Relaxed structures from a DFT study of CH adsorbed on Si-terminated Mo3Si(110) precovered with 17.7 Si per nm²

They can include metastable forms and reference structures, such as a clean host or a free molecule. Learned potentials proposed many of the starting structures, and made any amorphous part.

A slab (CHMo48Si48), relaxed in rev-vdW-DF2 with the first 32 atoms held:
98
Lattice="11.9807 0 0 -3.9936 11.2955 0 0 0 25" pbc="T T F"
Si 5.99 0 6
Si 9.984 1.412 6
Si 1.997 2.824 6
Si 5.99 4.236 6
Si -1.997 5.648 6
Si 1.997 7.06 6
Si 5.99 8.472 6
Si -1.997 9.884 6
Mo 0.499 0.706 6.865
Mo 3.494 0.706 6.865
Mo -0.499 3.53 6.865
Mo 8.486 3.53 6.865
Mo 4.493 6.354 6.865
Mo 7.488 6.354 6.865
Mo 0.499 9.178 6.865
Mo 3.494 9.178 6.865
Mo 7.987 0.706 7.729
Mo 5.99 2.118 7.729
Mo 3.994 3.53 7.729
Mo 1.997 4.942 7.729
Mo 0 6.354 7.729
Mo -1.997 7.766 7.729
Mo 7.987 9.178 7.729
Mo 5.99 10.589 7.729
Mo 1.498 2.118 8.594
Mo 10.483 2.118 8.594
Mo 6.489 4.942 8.594
Mo 9.485 4.942 8.594
Mo 2.496 7.766 8.594
Mo 5.491 7.766 8.594
Mo -1.498 10.589 8.594
Mo 1.498 10.589 8.594
Si -0.006 4.243 9.414
Si 3.976 9.858 9.45
Si 0.03 0.007 9.46
Si 3.972 1.396 9.477
Si 7.982 2.849 9.457
Si 4.008 5.652 9.456
Si 7.985 7.042 9.467
Si -0.004 8.475 9.469
Mo 9.452 0.663 10.271
Mo 6.527 0.755 10.294
Mo 5.458 3.476 10.314
Mo 2.541 3.579 10.298
Mo 1.47 6.311 10.281
Mo -1.487 6.407 10.324
Mo -2.53 9.137 10.333
Mo 6.539 9.216 10.29
Mo -0.011 2.144 11.085
Mo 9.983 3.524 11.103
Mo 7.987 4.934 11.242
Mo 6.005 6.348 11.187
Mo 4 7.742 11.161
Mo 1.966 9.153 11.19
Mo -0.009 10.594 11.169
Mo 1.984 0.714 11.267
Mo 0.376 4.818 12.087
Mo 4.461 10.502 12.052
Mo 4.426 2.004 12.203
Mo 7.601 2.145 12.197
Mo 3.57 5.03 12.171
Mo 8.392 7.646 12.168
Mo -0.447 7.837 12.181
Mo 7.504 10.739 12.159
Si 6.072 0.037 12.706
Si 9.996 1.417 12.697
Si 2.021 2.986 12.733
Si 1.876 6.894 12.687
Si 6.08 8.596 12.718
Si 5.929 4.095 12.752
Si -1.889 5.649 12.75
Si -2.078 9.741 12.761
Si 3.253 8.891 13.456
Si 0.561 1.225 13.612
Si 5.004 6.579 13.607
Si 3.278 0.377 13.722
Si 8.858 3.681 13.726
Si 7.383 5.786 13.733
Si 0.629 9.589 13.673
Si -0.686 3.348 13.932
Si 7.998 0.604 14.277
Si 5.97 10.624 14.307
Si 5.854 2.087 14.401
Si 3.844 3.695 14.398
Si -1.949 7.295 14.412
Si 0.56 5.557 14.581
Si -3.509 10.237 14.619
Si 2.927 6.044 14.735
Si 7.872 7.878 14.897
Si 1.734 2.813 15.218
Si 5.516 8.405 15.197
Si 0.106 7.819 15.278
Si 1.968 11.033 15.322
Si 6.049 4.308 15.393
C 0.243 3.95 15.532
Si 3.081 8.388 15.749
Si 1.995 0.498 15.761
H -0.204 3.895 16.536

A slab (CHMo48Si48), relaxed in rev-vdW-DF2 with the first 32 atoms held:
98
Lattice="11.9807 0 0 -3.9936 11.2955 0 0 0 25" pbc="T T F"
Si 5.99 0 6
Si 9.984 1.412 6
Si 1.997 2.824 6
Si 5.99 4.236 6
Si -1.997 5.648 6
Si 1.997 7.06 6
Si 5.99 8.472 6
Si -1.997 9.884 6
Mo 0.499 0.706 6.865
Mo 3.494 0.706 6.865
Mo -0.499 3.53 6.865
Mo 8.486 3.53 6.865
Mo 4.493 6.354 6.865
Mo 7.488 6.354 6.865
Mo 0.499 9.178 6.865
Mo 3.494 9.178 6.865
Mo 7.987 0.706 7.729
Mo 5.99 2.118 7.729
Mo 3.994 3.53 7.729
Mo 1.997 4.942 7.729
Mo 0 6.354 7.729
Mo -1.997 7.766 7.729
Mo 7.987 9.178 7.729
Mo 5.99 10.589 7.729
Mo 1.498 2.118 8.594
Mo 10.483 2.118 8.594
Mo 6.489 4.942 8.594
Mo 9.485 4.942 8.594
Mo 2.496 7.766 8.594
Mo 5.491 7.766 8.594
Mo -1.498 10.589 8.594
Mo 1.498 10.589 8.594
Si -0.009 4.234 9.414
Si 0.024 0.009 9.463
Si 3.97 1.391 9.459
Si 7.991 2.837 9.455
Si 4.004 5.658 9.469
Si 7.981 7.056 9.457
Si 0.005 8.482 9.463
Si 3.975 9.848 9.466
Mo 6.528 0.744 10.284
Mo 9.457 0.655 10.283
Mo 5.453 3.476 10.284
Mo 2.538 3.591 10.289
Mo 1.482 6.327 10.304
Mo -1.481 6.425 10.302
Mo -2.531 9.151 10.329
Mo 6.53 9.219 10.294
Mo 0.001 2.125 11.12
Mo 9.991 3.524 11.147
Mo 1.994 0.706 11.248
Mo 7.995 4.931 11.184
Mo 6.008 6.34 11.177
Mo 3.987 7.721 11.213
Mo 1.969 9.131 11.218
Mo -0.007 10.578 11.169
Mo 0.38 4.844 12.04
Mo 4.43 2.001 12.139
Mo 8.392 7.669 12.148
Mo 4.439 10.469 12.088
Mo 7.577 2.146 12.197
Mo 3.562 5.028 12.239
Mo -0.477 7.857 12.177
Mo 7.517 10.741 12.187
Si 6.062 0.05 12.704
Si 9.936 1.346 12.695
Si 2.033 2.984 12.706
Si 5.947 4.103 12.698
Si -1.935 5.708 12.678
Si 6.096 8.603 12.719
Si 1.831 6.856 12.8
Si -2.082 9.765 12.769
Si 3.21 8.902 13.543
Si -0.823 3.286 13.633
Si 7.331 5.854 13.646
Si 4.954 6.643 13.578
Si 3.296 0.406 13.705
Si 0.562 1.271 13.667
Si 8.741 3.76 13.706
Si 0.64 9.63 13.656
Si 8.031 0.525 14.305
Si 4.048 3.45 14.279
Si 6.033 2.059 14.361
Si 5.99 10.544 14.354
Si 0.254 5.533 14.48
Si -1.839 7.173 14.521
Si 2.977 5.701 14.743
Si -3.488 10.263 14.653
Si 7.976 7.881 14.849
Si 1.931 2.91 15.167
Si 0.233 7.86 15.211
Si 6.124 4.326 15.348
Si 5.645 8.297 15.259
Si 1.941 11.116 15.35
C 1.53 4.705 15.612
Si 3.246 7.931 15.729
Si 2.022 0.578 15.762
H 1.453 4.962 16.679

A slab (Mo48Si48), relaxed in rev-vdW-DF2 with the first 32 atoms held:
96
Lattice="11.9807 0 0 -3.9936 11.2955 0 0 0 25" pbc="T T F"
Si 5.99 0 6
Si 9.984 1.412 6
Si 1.997 2.824 6
Si 5.99 4.236 6
Si -1.997 5.648 6
Si 1.997 7.06 6
Si 5.99 8.472 6
Si -1.997 9.884 6
Mo 0.499 0.706 6.865
Mo 3.494 0.706 6.865
Mo -0.499 3.53 6.865
Mo 8.486 3.53 6.865
Mo 4.493 6.354 6.865
Mo 7.488 6.354 6.865
Mo 0.499 9.178 6.865
Mo 3.494 9.178 6.865
Mo 7.987 0.706 7.729
Mo 5.99 2.118 7.729
Mo 3.994 3.53 7.729
Mo 1.997 4.942 7.729
Mo 0 6.354 7.729
Mo -1.997 7.766 7.729
Mo 7.987 9.178 7.729
Mo 5.99 10.589 7.729
Mo 1.498 2.118 8.594
Mo 10.483 2.118 8.594
Mo 6.489 4.942 8.594
Mo 9.485 4.942 8.594
Mo 2.496 7.766 8.594
Mo 5.491 7.766 8.594
Mo -1.498 10.589 8.594
Mo 1.498 10.589 8.594
Si 7.986 2.834 9.448
Si -0.015 4.237 9.414
Si 0.025 0.005 9.466
Si 3.976 1.383 9.478
Si 4.007 5.661 9.454
Si 7.98 7.044 9.459
Si -0.002 8.482 9.475
Si 3.979 9.861 9.457
Mo 6.525 0.746 10.292
Mo 9.461 0.662 10.293
Mo 5.461 3.476 10.296
Mo 2.539 3.584 10.273
Mo 1.461 6.32 10.275
Mo -1.483 6.423 10.333
Mo -2.531 9.13 10.327
Mo 6.535 9.214 10.296
Mo -0.019 2.144 11.113
Mo 9.967 3.534 11.117
Mo 1.975 0.709 11.238
Mo 7.971 4.923 11.191
Mo 5.996 6.338 11.187
Mo 4.002 7.745 11.182
Mo 1.969 9.156 11.204
Mo -0.025 10.567 11.208
Mo 0.388 4.839 12.041
Mo 8.385 7.637 12.149
Mo 4.45 10.49 12.08
Mo 4.414 2.02 12.166
Mo 7.598 2.149 12.196
Mo 3.568 5.021 12.158
Mo 7.504 10.729 12.186
Mo -0.437 7.794 12.273
Si 6.066 0.077 12.71
Si 9.985 1.401 12.723
Si 2.02 2.996 12.692
Si 5.917 4.087 12.742
Si -1.935 5.646 12.719
Si 1.959 6.915 12.66
Si 6.078 8.581 12.731
Si -2.094 9.713 12.752
Si 3.233 8.933 13.537
Si 0.741 1.13 13.566
Si 4.938 6.581 13.626
Si 3.334 0.376 13.673
Si -0.664 3.288 13.724
Si 8.834 3.707 13.731
Si 7.349 5.796 13.671
Si 0.693 9.606 13.68
Si 8.014 0.587 14.297
Si 0.467 5.922 14.34
Si 5.992 10.617 14.337
Si 5.911 2.1 14.366
Si 3.789 3.513 14.381
Si -1.915 7.186 14.494
Si 2.872 5.762 14.694
Si -3.464 10.209 14.654
Si 7.908 7.87 14.837
Si 1.427 2.857 15.189
Si 5.604 8.377 15.217
Si 6.011 4.352 15.342
Si 0.043 8.021 15.385
Si 1.961 11.134 15.357
Si 2.021 0.535 15.693
Si 3.25 7.99 15.73
